Calculated properties

Crystal, Space group, Method, Result
In2TeSe2, "I41md, no. 109", GGA-PBEsol, volumetric mass density 5.01 g/cm^3
ZrBrCl, "P-3m1, no. 164", r2SCAN+rVV10, volumetric mass density 4.94 g/cm^3; signed distance to the hull of all other phases (positive above) 10 meV atom⁻¹; cohesive energy per atom 4.69 eV per atom